Computed values

[Pb(NH$_{3}$)$_{4}$(H$_{2}$O)]²⁺(aq), roughly square pyramidal, singlet by B3LYP-D4/C-PCM with 12 explicit outer waters => average Pb–N distance for coordinated ammonia 2.572 Å, ⟨r(Pb–OH2)⟩ 2.878 Å, number of hydrogen bonds accepted from the solute by outer-shell water molecules 7, number of H-bonds accepted by the solute from the outer waters 1